Computed values

* monoclinic MoAl in C2/m, #12: DFT-HSE06 average volume per atom 15.1 Å^3/atom
* hexagonal Ni3Co3Fe in P63/m, #176: mTASK DOS within ~0.4 eV of EF 0.635 states/eV per atom, spin polarisation near the Fermi level -59.95 %, largest local magnetic moment (spin contribution) 3.034 μB
* monoclinic Be3Cd5S7Te in Cm, #8: WC calculated smallest direct gap 1.264 eV
* tetragonal Al4NiCoAg2 in P4mm, #99: DFT-PBEsol average volume per atom 13.7 Å^3/atom
* tetragonal FeCaSrGeO6 in P42/mmc, #131: PET-OMat-S (machine-learned potential) average volume per atom 11.5 Å^3/atom
* GeO2 in Pbca: AM05 (remark: doubtful: it includes the strain energy of another functional's geometry) formation energy -1.63 eV per atom [experimental value: GeO2 (phase not stated): formation enthalpy = -535 kJ/mol]
* hexagonal vanadium monoselenide (VSe) in P63/mmc, #194, +2.4% uniaxial strain along [1-100]: LDA (VWN) (remark: not the ground state) calculated bandgap energy 0.00 eV
* tetragonal BiZrSc in I4/mmm, #139, -4.5% biaxial strain in the (110) plane, other dimensions held: DFT-PBEsol DOS within ~0.2 eV of EF 0.876 states/eV per atom, E_strain 72.49 meV per atom, average of the two in-plane principal stresses (tension taken as positive) -12.39 GPa
* tetragonal CuRu8 in I4/mmm, #139: DFT-PBEsol crystallographic density Dx 12.17 g/cm3, mean nearest-neighbour (NN) spacing 2.614 Å, unit-cell parameter a 7.978 Å, c lattice constant 3.738 Å, average of the 12 shortest interatomic distances from the Ru site 2.651 Å
* KLa2MnO5 in Immm, spins up-up-down: DFT-PBEsol mean nearest-neighbour (NN) spacing 2.229 Å
* tetragonal InPd2Hf in P4/mmm, #123, -1.5% uniaxial strain along [100]: MS-PBEl DOS within ~0.2 eV of EF 0.471 states/eV per atom, average electron speed at the Fermi level 4.505 10⁵ m/s, E_strain 0.993 meV per atom, uniaxial normal stress (compression negative) -1.015 GPa
* TaCu5 in P4/mmm: TPSS DOS within ~0.2 eV of EF 0.503 states/eV per atom